Computed values

At the SCAN level, orthorhombic O6Pb2SbV (Pmm2) shows a theoretical energy gap of 0.00 eV.

According to DFT (r2SCAN), HfZr3O8 (C2/m) has a theoretical energy gap of 4.23 eV.